Task: estimate the mBEEF result for a neutral P-on-Al antisite in Ga2AlBP4 (space group P3m1) (32-atom cell) (remark: doubtful).
Answer: M_tot per cell 0.223 μ_B and maximum spin magnetic moment on a single atom 0.043 μ_B

Task: estimate the r²SCAN result for a (010)-oriented film of NiV2Se4 (about 8 Å thick, with S for the outermost Se) (remark: doubtful).
Answer: electronic density of states near the Fermi level (within about 0.2 eV) 0.300 states/eV per atom, spin polarization ratio near the Fermi energy -0.76 % and maximum spin magnetic moment on a single atom 2.061 μ_B

Q: What does rev-vdW-DF2 give for ordered Hf0.25Zr0.75Se2 (space group #1)?
A: The directionally averaged hole effective mass (harmonic mean) is 0.287 m0.

Task: estimate the GGA-PBEsol result for a chlorine dopant on a silicon site (Cl_Si) in C40 chromium disilicide (1 in 18).
Answer: M_tot per cell 0.968 μ_B and maximum spin magnetic moment on a single atom 0.547 μ_B

Task: estimate the r²SCAN result for a (010) slab of Hg2Zn2STe3 (space group #8) (8.7 Å film).
Answer: ionization potential 5.54 eV

Task: estimate the vdW-DF-cx result for a neutral arsenic vacancy (V_As) in ordered InAs0.25Sb0.75 (space group #6) (32-atom cell, from the pure elements) (remark: doubtful: it includes the strain energy of another functional's geometry).
Answer: formation enthalpy 2.09 eV

Task: estimate the HSE result for a neutral N interstitial in HfPt6Ga (space group P4/mmm) (32-atom cell).
Answer: electronic density of states near the Fermi level (within about 0.4 eV) 0.311 states/eV per atom

Q: What does vdW-DF2 give for a (10-10) slab of delafossite copper(I) gallium oxide (6.0 Å film) (remark: doubtful: it includes the strain energy of another functional's geometry)?
A: The γ_surf is 1.40 J m-2.

Task: estimate the HSE result for a cadmium dopant on an indium site (Cd_In) (site 8 of 8) in In8PAs6Sb (space group #8) (1 in 16).
Answer: calculated maximum gap around the Fermi energy 0.203 eV and calculated HOMO-LUMO gap 0.000 eV

Task: estimate the GGA-PBEsol result for a (10-10) slab of Mg3Y4Bi (space group #166) (7.7 Å film).
Answer: work function Φ 3.27 eV

Q: What does GGA-PBEsol give for a neutral silver vacancy (V_Ag) (site 1 of 5) in ordered Ag3In0.25Al0.75 (space group #123) (32-atom cell)?
A: The electronic density of states near the Fermi level (within about 0.4 eV) is 0.323 states/eV per atom.

Q: What does GGA-PBEsol give for Mg substituting for In in ScIr2In (space group Fm-3m) (1 in 8)?
A: The electronic density of states near the Fermi level (within about 0.4 eV) is 0.178 states/eV per atom.

Task: estimate the GGA-PBEsol result for Ba2CdSb2 (space group #72).
Answer: bulk modulus K 35 GPa

Q: What does GGA-PBEsol give for BaAg2VS4 (space group I222)?
A: The polycrystalline longitudinal sound velocity is 3.583 km s⁻¹, the S-wave velocity of the polycrystalline material is 1.608 km s⁻¹ and the Debye temperature derived from elastic moduli is 191.7 K.

Q: What does r²SCAN+SOC give for NbO-type tungsten mononitride?
A: The electronic density of states near the Fermi level (within about 0.2 eV) is 0.278 states/eV per atom.

Q: What does r²SCAN give for a zinc dopant on a copper site (Zn_Cu) in Pt3CuAl2 (space group #123) (1 in 4)?
A: The electronic density of states near the Fermi level (within about 0.4 eV) is 0.296 states/eV per atom.